compound & symmetry & theory & remark & theoretical direct band gap [eV] & experiment \\
\hline
Se$_4$Sn$_3$Sr & Cmmm, no. 65 & CAM-B3LYP & - & 2.555 & - \\
ordered Sn$_{0.4}$Ge$_{0.6}$Se$_{0.2}$Te$_{0.8}$ & Imm2, no. 44 & GW (G0W0@r2SCAN) & doubtful: the gap is so narrow that the bands may be crossed or inverted & 0.355 & - \\
OScSe$_2$Y & P4/nmm, no. 129 & TASK & - & 0.692 & - \\
CuAu-ordered copper indium diselenide & - & HSE06 & - & 0.693 & CuInSe2 (chalcopyrite, I-42d): band gap = 1.0 eV (298 K) \\